zircon-type LuVO4 was studied in revPBE, where its highest Γ-point phonon frequency including LO-TO splitting equals 916 cm^-1.
chalcopyrite CdSiP2 was studied in r²SCAN0, where its highest Γ-point phonon frequency including LO-TO splitting equals 527 cm^-1.